IrAl (Pm-3m, cubic), F randomly substituted for Ir, defect-to-lattice-site ratio 2.8:100, corresponding to 6% of the iridium positions / PBEsol (remark: many defects may have changed form on relaxing) / typical distance from F to the nearest F: 4.75 Å / typical distance from F to the nearest Ir: 2.65 Å / typical distance from F to the nearest Al: 1.98 Å / typical distance from Ir to the nearest Ir: 2.96 Å / typical distance from Ir to the nearest Al: 2.57 Å / typical distance from Al to the nearest Al: 2.96 Å